Relaxed structures from a DFT study of Al(iPr-amd) adsorbed on Al-terminated Ni2Al3(10-11)

They can include metastable forms and reference structures, such as a clean host or a free molecule. Learned potentials proposed many of the starting structures, and made any amorphous part.

A slab (Al97C8H17N2Ni48), relaxed in rev-vdW-DF2 with the first 80 atoms held:
172
Lattice="14.4624 0 0 -5.5086 13.3723 0 0 0 27.5" pbc="T T F"
Al 3.022 0.398 6
Al 11.372 2.069 6
Al 5.26 3.741 6
Al -0.852 5.412 6
Al 7.498 7.084 6
Al 1.386 8.755 6
Al 9.737 10.427 6
Al 3.625 12.099 6
Al 5.679 1.039 6.107
Al 8.526 1.554 6.054
Al -0.432 2.711 6.107
Al 2.414 3.226 6.054
Al 7.918 4.382 6.107
Al 10.764 4.897 6.054
Al 1.806 6.054 6.107
Al 4.652 6.569 6.054
Al 10.156 7.725 6.107
Al -1.46 8.24 6.054
Al 4.044 9.397 6.107
Al 6.891 9.912 6.054
Al -2.068 11.068 6.107
Al 0.779 11.583 6.054
Al 6.283 12.74 6.107
Al -5.333 13.255 6.054
Ni 1.365 1.507 7.418
Ni 9.716 3.178 7.418
Ni 3.604 4.85 7.418
Ni -2.508 6.521 7.418
Ni 5.842 8.193 7.418
Ni -0.27 9.864 7.418
Ni 8.081 11.536 7.418
Ni 1.969 13.207 7.418
Ni 10.133 0.478 7.528
Ni 4.022 2.149 7.528
Ni 12.372 3.821 7.528
Ni 6.26 5.492 7.528
Ni 0.148 7.164 7.528
Ni 8.498 8.835 7.528
Ni 2.386 10.507 7.528
Ni -3.725 12.178 7.528
Al 5.819 0.945 8.839
Al -0.292 2.617 8.839
Al 8.058 4.288 8.839
Al 1.946 5.96 8.839
Al 10.296 7.631 8.839
Al 4.184 9.303 8.839
Al -1.928 10.974 8.839
Al 6.423 12.646 8.839
Al 2.973 0.43 8.892
Al 8.477 1.587 8.946
Al 11.324 2.102 8.892
Al 2.365 3.258 8.946
Al 5.212 3.773 8.892
Al 10.716 4.929 8.946
Al -0.9 5.445 8.892
Al 4.604 6.601 8.946
Al 7.45 7.116 8.892
Al -1.508 8.273 8.946
Al 1.338 8.788 8.892
Al 6.843 9.944 8.946
Al 9.689 10.459 8.892
Al 0.73 11.616 8.946
Al 3.577 12.131 8.892
Al -5.381 13.287 8.946
Ni 10.275 0.383 10.257
Ni 4.163 2.054 10.257
Ni 12.514 3.726 10.257
Ni 6.402 5.397 10.257
Ni 0.29 7.069 10.257
Ni 8.64 8.74 10.257
Ni 2.529 10.412 10.257
Ni -3.583 12.083 10.257
Ni 12.932 1.025 10.366
Ni 6.82 2.696 10.366
Ni 0.708 4.368 10.366
Ni 9.058 6.04 10.366
Ni 2.946 7.711 10.366
Ni -3.166 9.383 10.366
Ni 5.185 11.054 10.366
Ni -0.927 12.726 10.366
Al 8.605 1.495 11.648
Al 2.497 3.169 11.645
Al 10.853 4.841 11.64
Al 4.741 6.522 11.642
Al -1.379 8.181 11.635
Al 0.863 11.528 11.649
Al -5.255 13.188 11.645
Al 5.792 0.965 11.719
Al -0.315 2.636 11.716
Al 8.028 4.301 11.715
Al 1.92 5.974 11.717
Al 4.161 9.321 11.71
Al 6.99 9.851 11.684
Al -1.947 10.99 11.71
Al 6.394 12.666 11.714
Al 2.935 0.453 11.778
Al 11.286 2.127 11.767
Al 5.174 3.799 11.779
Al -0.928 5.463 11.777
Al 7.424 7.137 11.821
Al 10.247 7.663 11.751
Al 1.302 8.81 11.777
Al 9.664 10.474 11.834
Al 3.538 12.156 11.775
Ni 9.235 5.916 13.145
Ni 13.102 0.924 13.174
Ni 6.997 2.585 13.21
Ni 0.893 4.243 13.203
Ni 3.109 7.594 13.185
Ni 5.758 8.268 13.244
Ni -2.986 9.253 13.176
Ni 5.348 10.951 13.196
Ni 7.986 11.594 13.229
Ni -0.753 12.605 13.203
Ni 1.28 1.552 13.282
Ni 9.632 3.22 13.262
Ni 3.525 4.913 13.281
Ni -2.571 6.555 13.264
Ni -0.345 9.921 13.268
Ni 1.879 13.268 13.279
Al 8.78 1.385 14.439
Al 2.707 3.031 14.421
Al 10.988 4.731 14.438
Al 4.926 6.427 14.42
Al -1.184 8.055 14.408
Al 1.041 11.409 14.438
Al -5.115 13.064 14.44
Al 3.014 0.355 14.491
Al 5.584 1.101 14.469
Al 11.388 2.055 14.472
Al -0.487 2.74 14.483
Al 5.299 3.764 14.492
Al 7.889 4.446 14.486
Al -0.84 5.375 14.492
Al 1.734 6.101 14.477
Al 1.412 8.752 14.491
Al 3.993 9.431 14.474
Al -2.143 11.086 14.462
Al 3.648 12.1 14.485
Al 6.262 12.772 14.498
Al 7.541 7.094 14.592
Al 10.193 7.672 14.563
Al 7.051 9.825 14.565
Al 9.733 10.401 14.619
Al 8.676 8.736 16.471
H 5.238 8.102 16.834
H -2.399 8.906 16.751
H 5.735 10.603 17.342
H 11.355 6.531 17.496
C -2.34 9.184 17.819
C 5.254 7.914 17.921
H -2.542 10.263 17.889
H 5.577 6.874 18.077
N 7.564 8.712 18.101
N 9.76 8.66 18.133
H -1.317 8.986 18.17
H 4.229 8.033 18.303
C 5.751 10.345 18.414
C 11.405 6.873 18.543
C -3.36 8.375 18.617
C 6.209 8.894 18.603
H 4.737 10.496 18.816
H -2.051 6.653 18.929
C 8.651 8.645 18.879
H 6.436 11.045 18.917
H 10.672 6.293 19.124
H -3.278 8.695 19.672
H 6.198 8.671 19.685
C 8.602 8.565 20.376
H 8.016 7.689 20.692
H 9.602 8.487 20.814
H 8.11 9.457 20.791

A slab (Al97C8H17N2Ni48), relaxed in rev-vdW-DF2 with the first 80 atoms held:
172
Lattice="14.4624 0 0 -5.5086 13.3723 0 0 0 27.5" pbc="T T F"
Al 3.022 0.398 6
Al 11.372 2.069 6
Al 5.26 3.741 6
Al -0.852 5.412 6
Al 7.498 7.084 6
Al 1.386 8.755 6
Al 9.737 10.427 6
Al 3.625 12.099 6
Al 5.679 1.039 6.107
Al 8.526 1.554 6.054
Al -0.432 2.711 6.107
Al 2.414 3.226 6.054
Al 7.918 4.382 6.107
Al 10.764 4.897 6.054
Al 1.806 6.054 6.107
Al 4.652 6.569 6.054
Al 10.156 7.725 6.107
Al -1.46 8.24 6.054
Al 4.044 9.397 6.107
Al 6.891 9.912 6.054
Al -2.068 11.068 6.107
Al 0.779 11.583 6.054
Al 6.283 12.74 6.107
Al -5.333 13.255 6.054
Ni 1.365 1.507 7.418
Ni 9.716 3.178 7.418
Ni 3.604 4.85 7.418
Ni -2.508 6.521 7.418
Ni 5.842 8.193 7.418
Ni -0.27 9.864 7.418
Ni 8.081 11.536 7.418
Ni 1.969 13.207 7.418
Ni 10.133 0.478 7.528
Ni 4.022 2.149 7.528
Ni 12.372 3.821 7.528
Ni 6.26 5.492 7.528
Ni 0.148 7.164 7.528
Ni 8.498 8.835 7.528
Ni 2.386 10.507 7.528
Ni -3.725 12.178 7.528
Al 5.819 0.945 8.839
Al -0.292 2.617 8.839
Al 8.058 4.288 8.839
Al 1.946 5.96 8.839
Al 10.296 7.631 8.839
Al 4.184 9.303 8.839
Al -1.928 10.974 8.839
Al 6.423 12.646 8.839
Al 2.973 0.43 8.892
Al 8.477 1.587 8.946
Al 11.324 2.102 8.892
Al 2.365 3.258 8.946
Al 5.212 3.773 8.892
Al 10.716 4.929 8.946
Al -0.9 5.445 8.892
Al 4.604 6.601 8.946
Al 7.45 7.116 8.892
Al -1.508 8.273 8.946
Al 1.338 8.788 8.892
Al 6.843 9.944 8.946
Al 9.689 10.459 8.892
Al 0.73 11.616 8.946
Al 3.577 12.131 8.892
Al -5.381 13.287 8.946
Ni 10.275 0.383 10.257
Ni 4.163 2.054 10.257
Ni 12.514 3.726 10.257
Ni 6.402 5.397 10.257
Ni 0.29 7.069 10.257
Ni 8.64 8.74 10.257
Ni 2.529 10.412 10.257
Ni -3.583 12.083 10.257
Ni 12.932 1.025 10.366
Ni 6.82 2.696 10.366
Ni 0.708 4.368 10.366
Ni 9.058 6.04 10.366
Ni 2.946 7.711 10.366
Ni -3.166 9.383 10.366
Ni 5.185 11.054 10.366
Ni -0.927 12.726 10.366
Al 2.493 3.173 11.647
Al 10.844 4.853 11.635
Al 4.73 6.524 11.644
Al -1.363 8.173 11.645
Al 0.85 11.528 11.635
Al 5.793 0.962 11.704
Al 8.605 1.501 11.663
Al 11.277 2.15 11.748
Al -0.3 2.613 11.701
Al 8.035 4.305 11.701
Al 1.916 5.982 11.738
Al 10.256 7.653 11.727
Al 4.169 9.323 11.726
Al 6.987 9.854 11.714
Al 9.621 10.504 11.697
Al -1.961 11 11.722
Al 6.386 12.671 11.739
Al -5.243 13.182 11.715
Al 2.932 0.466 11.782
Al 5.179 3.798 11.789
Al -0.929 5.452 11.78
Al 7.401 7.14 11.777
Al 1.315 8.813 11.777
Al 3.517 12.156 11.754
Ni 13.07 0.909 13.201
Ni 6.972 2.595 13.215
Ni 0.897 4.239 13.215
Ni 9.249 5.928 13.196
Ni 3.14 7.588 13.22
Ni -2.973 9.25 13.15
Ni 5.341 10.977 13.201
Ni 7.998 11.586 13.243
Ni -0.758 12.595 13.195
Ni 1.222 1.521 13.341
Ni 9.596 3.257 13.259
Ni 3.535 4.898 13.29
Ni -2.564 6.561 13.263
Ni 5.78 8.32 13.339
Ni -0.333 9.906 13.267
Ni 1.851 13.285 13.261
Al 9.768 10.377 14.323
Al 5.504 1.096 14.441
Al 11.299 2.01 14.42
Al -0.599 2.803 14.402
Al 2.716 2.967 14.4
Al 7.79 4.53 14.435
Al 11.077 4.68 14.402
Al 5.025 6.38 14.388
Al 1.081 11.389 14.405
Al 3.647 12.171 14.435
Al 2.89 0.223 14.467
Al 8.715 1.424 14.469
Al 5.27 3.729 14.522
Al -0.791 5.448 14.493
Al 1.791 6.067 14.51
Al 7.629 7.292 14.453
Al 10.203 7.724 14.526
Al -1.243 8.099 14.461
Al 1.388 8.702 14.487
Al 3.93 9.497 14.464
Al -2.08 11.037 14.511
Al 6.293 12.739 14.599
Al 6.925 9.98 14.775
Al -5.357 13.172 14.758
C 6.954 12.31 16.525
N 7.037 10.77 16.644
Al 9.019 10.894 16.646
N 8.423 12.789 16.636
H 5.542 8.429 16.82
H 0.358 2.149 16.881
H 1.998 0.27 17.341
H 11.454 0.666 17.328
H 13.089 1.988 17.287
H 4.974 12.578 17.325
H 7.184 8.137 17.452
C 5.991 12.955 17.514
C -0.356 1.75 17.625
C 6.224 8.641 17.657
C 14.331 0.251 17.818
C 6.419 10.139 17.857
H 5.421 10.586 18
C -4.175 13.371 18.178
H -3.988 12.311 18.423
H -0.175 2.29 18.568
H 5.793 8.194 18.566
H 6.209 12.804 18.584
H 8.211 13.299 18.678
H 1.622 0.605 19.049
H 8.195 9.795 19.073
C 7.248 10.362 19.131
H 7.494 11.417 19.307
H 6.699 9.996 20.014

A slab (Al97C8H17N2Ni48), relaxed in rev-vdW-DF2 with the first 80 atoms held:
172
Lattice="14.4624 0 0 -5.5086 13.3723 0 0 0 27.5" pbc="T T F"
Al 3.022 0.398 6
Al 11.372 2.069 6
Al 5.26 3.741 6
Al -0.852 5.412 6
Al 7.498 7.084 6
Al 1.386 8.755 6
Al 9.737 10.427 6
Al 3.625 12.099 6
Al 5.679 1.039 6.107
Al 8.526 1.554 6.054
Al -0.432 2.711 6.107
Al 2.414 3.226 6.054
Al 7.918 4.382 6.107
Al 10.764 4.897 6.054
Al 1.806 6.054 6.107
Al 4.652 6.569 6.054
Al 10.156 7.725 6.107
Al -1.46 8.24 6.054
Al 4.044 9.397 6.107
Al 6.891 9.912 6.054
Al -2.068 11.068 6.107
Al 0.779 11.583 6.054
Al 6.283 12.74 6.107
Al -5.333 13.255 6.054
Ni 1.365 1.507 7.418
Ni 9.716 3.178 7.418
Ni 3.604 4.85 7.418
Ni -2.508 6.521 7.418
Ni 5.842 8.193 7.418
Ni -0.27 9.864 7.418
Ni 8.081 11.536 7.418
Ni 1.969 13.207 7.418
Ni 10.133 0.478 7.528
Ni 4.022 2.149 7.528
Ni 12.372 3.821 7.528
Ni 6.26 5.492 7.528
Ni 0.148 7.164 7.528
Ni 8.498 8.835 7.528
Ni 2.386 10.507 7.528
Ni -3.725 12.178 7.528
Al 5.819 0.945 8.839
Al -0.292 2.617 8.839
Al 8.058 4.288 8.839
Al 1.946 5.96 8.839
Al 10.296 7.631 8.839
Al 4.184 9.303 8.839
Al -1.928 10.974 8.839
Al 6.423 12.646 8.839
Al 2.973 0.43 8.892
Al 8.477 1.587 8.946
Al 11.324 2.102 8.892
Al 2.365 3.258 8.946
Al 5.212 3.773 8.892
Al 10.716 4.929 8.946
Al -0.9 5.445 8.892
Al 4.604 6.601 8.946
Al 7.45 7.116 8.892
Al -1.508 8.273 8.946
Al 1.338 8.788 8.892
Al 6.843 9.944 8.946
Al 9.689 10.459 8.892
Al 0.73 11.616 8.946
Al 3.577 12.131 8.892
Al -5.381 13.287 8.946
Ni 10.275 0.383 10.257
Ni 4.163 2.054 10.257
Ni 12.514 3.726 10.257
Ni 6.402 5.397 10.257
Ni 0.29 7.069 10.257
Ni 8.64 8.74 10.257
Ni 2.529 10.412 10.257
Ni -3.583 12.083 10.257
Ni 12.932 1.025 10.366
Ni 6.82 2.696 10.366
Ni 0.708 4.368 10.366
Ni 9.058 6.04 10.366
Ni 2.946 7.711 10.366
Ni -3.166 9.383 10.366
Ni 5.185 11.054 10.366
Ni -0.927 12.726 10.366
Al 8.61 1.497 11.65
Al 2.497 3.171 11.644
Al 10.849 4.847 11.635
Al 4.74 6.52 11.644
Al -1.376 8.179 11.643
Al 0.862 11.532 11.648
Al -5.258 13.193 11.64
Al 5.791 0.963 11.719
Al -0.316 2.636 11.716
Al 8.037 4.303 11.712
Al 1.918 5.974 11.718
Al 4.153 9.323 11.715
Al 6.987 9.843 11.69
Al -1.952 10.997 11.716
Al 6.394 12.662 11.714
Al 2.935 0.455 11.78
Al 11.289 2.127 11.778
Al 5.176 3.8 11.779
Al -0.929 5.464 11.777
Al 7.421 7.132 11.817
Al 10.241 7.67 11.762
Al 1.299 8.813 11.767
Al 9.658 10.48 11.811
Al 3.539 12.157 11.775
Ni -2.989 9.267 13.147
Ni 13.102 0.917 13.186
Ni 6.997 2.582 13.201
Ni 0.893 4.244 13.202
Ni 9.252 5.924 13.183
Ni 3.105 7.593 13.177
Ni 5.751 8.259 13.225
Ni 5.345 10.94 13.201
Ni 7.98 11.581 13.247
Ni -0.756 12.605 13.21
Ni 1.276 1.559 13.281
Ni 9.635 3.226 13.268
Ni 3.53 4.911 13.281
Ni -2.566 6.569 13.27
Ni -0.343 9.925 13.265
Ni 1.879 13.268 13.279
Al 8.78 1.382 14.441
Al 2.705 3.03 14.421
Al 11.051 4.704 14.405
Al 4.917 6.437 14.437
Al -1.228 8.101 14.446
Al 1.036 11.41 14.438
Al -5.093 13.055 14.411
Al 3.015 0.354 14.493
Al 5.586 1.104 14.47
Al 11.38 2.038 14.492
Al -0.509 2.762 14.475
Al 5.298 3.764 14.492
Al 7.872 4.445 14.463
Al -0.808 5.422 14.491
Al 1.763 6.09 14.486
Al 1.401 8.741 14.471
Al 4.003 9.407 14.5
Al -2.143 11.075 14.483
Al 3.636 12.082 14.484
Al 6.241 12.768 14.485
Al 7.528 7.104 14.57
Al 10.233 7.711 14.6
Al 7.023 9.798 14.589
Al 9.741 10.382 14.568
Al 8.641 8.718 16.474
H 9.651 5.457 16.751
H 8.278 12.188 16.851
H 5.997 11.111 17.368
H 7.216 5.404 17.618
C 9.998 5.547 17.797
H 10.948 6.101 17.797
C 8.494 12.201 17.933
N 8.736 7.617 18.118
N 8.276 9.767 18.11
H -4.879 12.128 18.06
H 10.176 4.533 18.185
H 8.149 13.165 18.337
C 6.256 11.145 18.44
C 7.617 5.484 18.641
C 8.936 6.267 18.627
C 7.777 11.039 18.617
C 8.388 8.668 18.866
H 5.736 10.31 18.934
H 5.874 12.09 18.854
H 7.767 4.467 19.036
H 6.862 5.99 19.261
H 9.32 6.326 19.663
H 8.004 11.101 19.697
C 8.149 8.648 20.348
H 7.133 9.003 20.574
H 8.265 7.644 20.767
H 8.853 9.323 20.858

A slab (Al97C8H17N2Ni48), relaxed in rev-vdW-DF2 with the first 80 atoms held:
172
Lattice="14.4624 0 0 -5.5086 13.3723 0 0 0 27.5" pbc="T T F"
Al 3.022 0.398 6
Al 11.372 2.069 6
Al 5.26 3.741 6
Al -0.852 5.412 6
Al 7.498 7.084 6
Al 1.386 8.755 6
Al 9.737 10.427 6
Al 3.625 12.099 6
Al 5.679 1.039 6.108
Al 8.526 1.554 6.054
Al -0.432 2.711 6.108
Al 2.414 3.226 6.054
Al 7.918 4.382 6.108
Al 10.764 4.897 6.054
Al 1.806 6.054 6.108
Al 4.652 6.569 6.054
Al 10.156 7.725 6.108
Al -1.46 8.24 6.054
Al 4.044 9.397 6.108
Al 6.891 9.912 6.054
Al -2.068 11.068 6.108
Al 0.779 11.583 6.054
Al 6.283 12.74 6.108
Al -5.333 13.255 6.054
Ni 1.365 1.507 7.418
Ni 9.716 3.178 7.418
Ni 3.604 4.85 7.418
Ni -2.508 6.521 7.418
Ni 5.842 8.193 7.418
Ni -0.27 9.864 7.418
Ni 8.081 11.536 7.418
Ni 1.969 13.207 7.418
Ni 10.133 0.478 7.528
Ni 4.022 2.149 7.528
Ni 12.372 3.821 7.528
Ni 6.26 5.492 7.528
Ni 0.148 7.164 7.528
Ni 8.498 8.835 7.528
Ni 2.386 10.507 7.528
Ni -3.725 12.178 7.528
Al 5.819 0.945 8.839
Al -0.292 2.617 8.839
Al 8.058 4.288 8.839
Al 1.946 5.96 8.839
Al 10.296 7.631 8.839
Al 4.184 9.303 8.839
Al -1.928 10.974 8.839
Al 6.423 12.646 8.839
Al 2.973 0.43 8.892
Al 8.477 1.587 8.946
Al 11.324 2.102 8.892
Al 2.365 3.258 8.946
Al 5.212 3.773 8.892
Al 10.716 4.929 8.946
Al -0.9 5.445 8.892
Al 4.604 6.601 8.946
Al 7.45 7.116 8.892
Al -1.508 8.273 8.946
Al 1.338 8.788 8.892
Al 6.843 9.944 8.946
Al 9.689 10.459 8.892
Al 0.73 11.616 8.946
Al 3.577 12.131 8.892
Al -5.381 13.287 8.946
Ni 10.275 0.383 10.257
Ni 4.163 2.054 10.257
Ni 12.514 3.726 10.257
Ni 6.402 5.397 10.257
Ni 0.29 7.069 10.257
Ni 8.64 8.74 10.257
Ni 2.529 10.412 10.257
Ni -3.583 12.083 10.257
Ni 12.932 1.025 10.366
Ni 6.82 2.696 10.366
Ni 0.708 4.368 10.366
Ni 9.058 6.04 10.366
Ni 2.946 7.711 10.366
Ni -3.166 9.383 10.366
Ni 5.185 11.054 10.366
Ni -0.927 12.726 10.366
Al 2.481 3.167 11.648
Al 10.816 4.831 11.641
Al 6.978 9.866 11.632
Al 0.859 11.558 11.639
Al -5.254 13.194 11.634
Al 8.625 1.49 11.685
Al -0.312 2.626 11.703
Al 5.137 3.819 11.692
Al 1.897 5.99 11.719
Al 4.735 6.526 11.653
Al 10.268 7.63 11.725
Al -1.38 8.184 11.663
Al 4.169 9.32 11.699
Al -1.942 11.002 11.728
Al 3.538 12.146 11.749
Al 6.384 12.672 11.743
Al 2.93 0.443 11.789
Al 5.765 0.984 11.777
Al 11.296 2.131 11.754
Al 7.998 4.329 11.784
Al -0.957 5.463 11.776
Al 7.42 7.157 11.776
Al 1.296 8.834 11.77
Al 9.664 10.476 11.789
Ni 13.136 0.885 13.192
Ni 6.995 2.584 13.181
Ni 0.859 4.264 13.189
Ni 3.497 4.928 13.211
Ni 3.087 7.622 13.167
Ni -3.005 9.274 13.2
Ni 5.396 10.914 13.198
Ni 1.928 13.27 13.245
Ni 1.284 1.585 13.272
Ni 9.64 3.189 13.259
Ni 9.236 5.856 13.301
Ni -2.609 6.578 13.3
Ni 5.74 8.243 13.267
Ni -0.362 9.933 13.292
Ni 8.028 11.572 13.284
Ni -0.699 12.631 13.292
Al 5.25 3.825 14.319
Al 11.339 1.931 14.429
Al -0.569 2.787 14.439
Al 11.13 4.611 14.365
Al 3.922 9.488 14.438
Al 7.23 9.635 14.388
Al 1.166 11.362 14.366
Al 3.732 12.171 14.423
Al -4.974 13.062 14.398
Al 3.151 0.531 14.486
Al 2.631 3.125 14.463
Al -0.797 5.468 14.489
Al 1.802 6.061 14.522
Al 4.774 6.463 14.488
Al 7.393 6.872 14.453
Al 9.996 7.783 14.457
Al -1.265 8.109 14.464
Al 1.354 8.69 14.483
Al 9.771 10.416 14.521
Al -2.159 11.174 14.473
Al 6.316 12.715 14.529
Al 8.683 1.438 14.622
Al 5.859 1.021 14.719
Al 8.035 4.203 14.767
C 7.999 1.85 16.537
N 6.528 1.396 16.583
Al 5.949 3.281 16.647
N 7.913 3.398 16.652
H 10.14 5.21 16.846
H 1.083 12.046 16.829
H 10.623 3.536 17.244
H 8.97 0.113 17.343
H 4.862 0.48 17.341
H 7.816 6.065 17.346
H 9.935 1.575 17.449
C 8.91 1.19 17.558
C 10.044 4.401 17.594
C 5.914 0.569 17.68
C 8.567 4.072 17.82
C 0.931 12.512 17.818
C 7.813 5.351 18.187
H 0.196 11.899 18.361
H 1.884 12.456 18.359
H 10.504 4.767 18.525
H 6.762 5.147 18.452
H 8.615 1.31 18.613
H 8.496 3.385 18.682
C 5.865 1.266 19.046
H 5.42 2.276 18.962
H 8.292 5.842 19.047
H 6.856 1.367 19.508
H 5.229 0.69 19.737
